Calculated properties

## AgGaIn$_{2}$ [No. 123]
DFT-r2SCAN results
elastic constant (C11): 72.6 GPa
elastic constant (C12): 52.1 GPa
elastic constant (C13): 44.8 GPa
elastic constant (C33): 95.3 GPa
elastic constant (C44): 10.8 GPa
elastic constant (C66): 16.0 GPa

## CoHfMg$_{30}$O$_{32}$ [No. 123]
r²SCAN+U results
site moments (Co): 1.84 μB
site moments (Hf): 0.32 μB

## scandium chloride [No. 148]
r²SCAN+rVV10 results
distance to the next valence band: 0.07 eV

## calcium zinc oxysulfide [No. 186]
DFT-r2SCAN results
bulk modulus: 78 GPa